Q: What does DFT-r2SCAN give for Tm2O2(CN2) (P-3m1)?
A: The formation energy from the elements is -2.5 eV atom⁻¹.

Task: estimate the DFT-r2SCAN result for Sc2SiSe (Cmcm).
Answer: formation energy from the elements -1.4 eV atom⁻¹

Task: estimate the DFT-r2SCAN result for Cd3BeS4 (I-42m).
Answer: formation energy from the elements -0.9 eV atom⁻¹

Task: estimate the DFT-r2SCAN result for Mg4Ag3 (I4/mmm).
Answer: formation energy from the elements -0.2 eV atom⁻¹

Task: estimate the DFT-r2SCAN result for Sc9Al3O2 (P-3m1).
Answer: formation energy from the elements -1.2 eV atom⁻¹

Q: What does r²SCAN+rVV10 give for SrLa2Se4 (I-42d)?
A: The formation energy from the elements is -2.4 eV atom⁻¹.

Q: What does DFT-r2SCAN give for Mg2Zn3Te5 (C2)?
A: The formation energy from the elements is -0.8 eV atom⁻¹.

When V2O5 (Pmmn) is measured, the formation enthalpy is -1559 kJ/mol (298 K).
Task: estimate the r²SCAN+U result for shcherbinaite (V2O5).
Answer: formation energy from the elements -2.3 eV atom⁻¹